First-principles data

r2SCAN+rVV10 gives C10H8CdCl2I2N2 (P2_1/c, No. 14) a splitting of the top two valence bands of 0.00 eV. r2SCAN+rVV10 predicts that C13H11Cl2NO2S (P-1, No. 2) has a splitting of the top two valence bands of 0.07 eV. DFT-r2SCAN predicts that CaCrO4 (I41/a) has a splitting of the top two valence bands of 0.00 eV. r2SCAN+rVV10 gives NaSrAs (P-62m) a splitting of the top two valence bands of 0.12 eV. DFT-r2SCAN gives Sr2Ti7O16 (R-3, No. 148) a splitting of the top two valence bands of 0.00 eV. r2SCAN+rVV10 gives Rb4La3BiS8 (R-3m, No. 166) a splitting of the top two valence bands of 0.22 eV. r2SCAN+rVV10 predicts that RbErP2Se7 (C2, No. 5) has a splitting of the top two valence bands of 0.11 eV. r2SCAN+rVV10 predicts that CsRbP3 (Fmmm) has a splitting of the top two valence bands of 0.62 eV. r2SCAN+rVV10 predicts that Fr2PoBr2Cl4 (I4/mmm, No. 139) has a splitting of the top two valence bands of 0.53 eV. DFT-r2SCAN gives α-SrCN2 (Pnma, No. 62) a splitting of the top two valence bands of 0.00 eV. r2SCAN+rVV10 gives C8H10CdClN5O2S2 (P2_1, No. 4) a splitting of the top two valence bands of 0.00 eV. r2SCAN+rVV10 predicts that C7H14Cl2N6OS2 (P-1, No. 2) has a splitting of the top two valence bands of 0.02 eV. r2SCAN+rVV10 gives C17H15BrO3 (P-1, No. 2) a splitting of the top two valence bands of 0.19 eV. DFT-r2SCAN predicts that RbNdBeF6 (P2_1/m, No. 11) has a splitting of the top two valence bands of 0.00 eV. r2SCAN+rVV10 predicts that Cs2Rb2KCuSb2 (R-3m, No. 166) has a splitting of the top two valence bands of 0.00 eV. DFT-r2SCAN gives LiMg6ScO8 (P4/mmm, No. 123) a splitting of the top two valence bands of 0.03 eV. DFT-r2SCAN gives CaCu2(P2O7)2 (P-1, No. 2) a splitting of the top two valence bands of 0.03 eV. r2SCAN+rVV10 gives Cs2RbBAs2 (C2/c) a splitting of the top two valence bands of 0.00 eV. DFT-r2SCAN gives Ba6PtTi5O18 (P3m1, No. 156) a splitting of the top two valence bands of 0.02 eV. r2SCAN+rVV10 predicts that C10H8Br2N2Pd (C2/c, No. 15) has a splitting of the top two valence bands of 0.06 eV. DFT-r2SCAN predicts that Ba3ZnSb2O9 (P63/mmc) has a splitting of the top two valence bands of 0.00 eV. r2SCAN+rVV10 predicts that Pb3GeBr8 (R-3m, No. 166) has a splitting of the top two valence bands of 0.28 eV. DFT-r2SCAN predicts that BaSm2PdO5 (P4/mbm) has a splitting of the top two valence bands of 0.00 eV. DFT-r2SCAN predicts that B4CO4 (I-4, No. 82) has a splitting of the top two valence bands of 0.37 eV. r2SCAN+rVV10 predicts that Rb2LiBP2 (C2/m) has a splitting of the top two valence bands of 0.10 eV. DFT-r2SCAN gives Sr2Ti3O8 (C2/m) a splitting of the top two valence bands of 0.11 eV. DFT-r2SCAN gives calcium titanate-type MgAl2O4 a splitting of the top two valence bands of 0.00 eV. DFT-r2SCAN gives TaNbO5 (Cc) a splitting of the top two valence bands of 0.14 eV. r2SCAN+rVV10 predicts that In2ZrCl5F (I4mm, No. 107) has a splitting of the top two valence bands of 0.35 eV. r2SCAN+rVV10 predicts that C8H14O5 (P2_1, No. 4) has a splitting of the top two valence bands of 0.04 eV. DFT-r2SCAN gives IrSn3S (C2/c) a splitting of the top two valence bands of 0.50 eV. DFT-r2SCAN predicts that ScAl3C3 (P6_3/mmc, No. 194) has a splitting of the top two valence bands of 0.28 eV.